We ran r2SCAN on the (41-53) twin boundary in hcp Ru (remark: this method missed its lab check) and found that its EGB is 2.193 J/m^2 and its area-normalized excess volume is 0.33 Å.
When the Σ43 (761)[-111] symmetric tilt grain boundary in fcc Cu is calculated with PBEsol (remark: the same calculation in r2SCAN missed its lab check), the EGB is 0.756 J/m^2.
When the Σ33(714) STGB with tilt axis [11-2] in face-centred cubic Rh is calculated with RPBE (remark: the same calculation in r2SCAN missed its lab check), the EGB is 1.420 J/m^2.
When the Σ83 (735)[11-2] symmetric tilt grain boundary in bcc W is calculated with PBEsol (remark: the same calculation in r2SCAN missed its lab check), the EGB is 2.629 J/m^2.